Simulation summary

ZnK2Po2 (space group No. 72) / r2SCAN+rVV10 / formation enthalpy: -0.8 eV per atom
NaHgCl3 (space group Pnma) / r2SCAN+rVV10 / formation enthalpy: -1.3 eV per atom
BiNaPoI2 (space group No. 160) / optB86b-vdW / formation enthalpy: -0.7 eV per atom
Li2MnOSe (space group I4/mmm) / DFT (r2SCAN) / formation enthalpy: -1.6 eV per atom
P4TeS4 (space group No. 1) / r2SCAN+D4 / formation enthalpy: -0.1 eV per atom
Mn4OS3 (space group No. 160) / DFT (PBE) / formation enthalpy: -0.8 eV per atom
Ca4N3 (space group No. 227) / DFT (r2SCAN) / formation enthalpy: -0.8 eV per atom
Ga2S3O10F2 (space group No. 1) / r2SCAN+rVV10 / formation enthalpy: -1.7 eV per atom
TlZrF6 (space group Fm-3m) / DFT (r2SCAN) / formation enthalpy: -3.1 eV per atom
Ru2Ca2NaSi2 (space group No. 139) / DFT (r2SCAN) / formation enthalpy: -0.6 eV per atom
H2N2O6Cl2 (space group No. 14) / r2SCAN+D4 / formation enthalpy: -0.4 eV per atom
AsHBr2 (space group P21) / r2SCAN+D4 / formation enthalpy: -0.3 eV per atom
Ir3Si (space group No. 127) / DFT (r2SCAN) / formation enthalpy: -0.4 eV per atom; vs observed: Ir3Si (I4/mcm): formation enthalpy = -36.7 kcal/mol (298 K)
Ce2CdSb4 (space group P-4m2) / DFT (r2SCAN) / formation enthalpy: -0.9 eV per atom
Ca3Zn5Ge (space group C2/m) / DFT (r2SCAN) / formation enthalpy: -0.4 eV per atom
CuBiS2 (space group No. 62) / r2SCAN+D4 / formation enthalpy: -0.4 eV per atom; vs observed: formation enthalpy = -138.2 kJ/mol, or -0.3581 eV/atom (298 K, EMF)
AlMnLa (space group No. 74) / DFT (r2SCAN) / formation enthalpy: -0.3 eV per atom
PtThGe (space group No. 194) / DFT (r2SCAN) / formation enthalpy: -1.2 eV per atom
VO(PO4) (space group P4/nmm) / r2SCAN+U / formation enthalpy: -2.4 eV per atom; vs observed: VO(PO4) (phase not stated): formation enthalpy = -1658.5 kJ/mol, or -2.4556 eV/atom (298 K)
Ag2MgNd (space group No. 166) / DFT (PBEsol) / formation enthalpy: -0.3 eV per atom
pyrite-type CdSe2 (space group No. 205) / DFT (r2SCAN) / formation enthalpy: -0.5 eV per atom
KMg4BiP2 (space group R-3m) / r2SCAN+rVV10 / formation enthalpy: -0.6 eV per atom
AlInK2Te4 (space group No. 82) / DFT (r2SCAN) / formation enthalpy: -0.9 eV per atom
Be3V2Si (space group No. 63) / DFT (r2SCAN) / formation enthalpy: -0.5 eV per atom
ZrSe2 (space group P-3m1) / DFT (PBE) / formation enthalpy: -1.4 eV per atom
MgCdSe2 (space group Pmc21) / r2SCANh / formation enthalpy: -1.2 eV per atom
AlNi6Ta (space group No. 194), NM calculation / r2SCAN+rVV10 / formation enthalpy: -0.4 eV per atom
BiPtAc (space group No. 216) / r2SCAN+rVV10 / formation enthalpy: -1.1 eV per atom
Ni5Sb (space group No. 189) / DFT (r2SCAN) / formation enthalpy: 0.0 eV per atom
PtTm2 (space group No. 62) / DFT (PBE) / formation enthalpy: -1.0 eV per atom
NiMn2Fe2Se5 (space group C2) / DFT (r2SCAN) / formation enthalpy: -0.5 eV per atom
Cs3CoI5 (space group P63) / DFT (PBE) / formation enthalpy: -1.1 eV per atom